Hf2PdAg in Fm-3m, no. 225
functional: PBEsol
ΔE_f: -0.26 eV atom⁻¹

Nb4Se3S5 in Cm, no. 8
functional: vdW-DF2
remark: doubtful: it includes the strain energy of another functional's geometry
ΔE_f: -1.10 eV atom⁻¹

TiNb2AlC2 in P3m1, no. 156
functional: HSE06
remark: doubtful: it includes the strain energy of another functional's geometry
ΔE_f: -0.80 eV atom⁻¹

MgAgCu2 in I4/mmm, no. 139
functional: TPSS
ΔE_f: -0.02 eV atom⁻¹

Hf2TaNbSiGe in C2/c, no. 15
functional: HSE06
ΔE_f: -0.74 eV atom⁻¹

IrPtNi2Ge2 in P4mm, no. 99
functional: r²SCAN
ΔE_f: -0.27 eV atom⁻¹

CdZnSeTe in R3m, no. 160
functional: PBEsol
ΔE_f: -0.43 eV atom⁻¹

YPtP in P-6m2, no. 187
functional: PBEsol
ΔE_f: -1.42 eV atom⁻¹

LaMgZn2 in Amm2, no. 38
functional: rev-vdW-DF2
remark: doubtful: it includes the strain energy of another functional's geometry
ΔE_f: -0.22 eV atom⁻¹

HgZn2S3 in P63mc, no. 186
functional: optB88-vdW
remark: doubtful: it includes the strain energy of another functional's geometry
ΔE_f: -0.66 eV atom⁻¹

PdAl6Ge2 in P-62m, no. 189
functional: PET-OMAD-S (machine-learned potential)
ΔE_f: -0.19 eV atom⁻¹

SrTe in F-43m
functional: PBEsol
ΔE_f: -1.40 eV atom⁻¹